Calculated properties

When an O atom (neighbours Zn at 1.92 Å (which has 4 O), In at 2.12 Å (4 O), In at 2.31 Å (4 O), In at 2.32 Å (6 O); 3.49 Å from the defect) at an O vacancy holding one H (charge 0; as H on metal; the missing O was bonded to 3 In; nearest metals In at 2.3 Å, In at 2.3 Å, In at 3.0 Å, Zn at 3.2 Å and Ga at 3.2 Å) in InGaZnO$_4$ (amorphous, low density, 4.75 g/cm³) is calculated with LAK on r²SCAN geometries (remark: not checked against measurements; a learned potential made the glass; this form is never the stable one in HSE06), the isotropic ¹⁷O hyperfine coupling is -110 MHz, the principal ¹⁷O hyperfine value (smallest in size) is -95.0 MHz, the principal ¹⁷O hyperfine value (middle in size) is -95.0 MHz and the principal ¹⁷O hyperfine value (largest in size) is -141 MHz.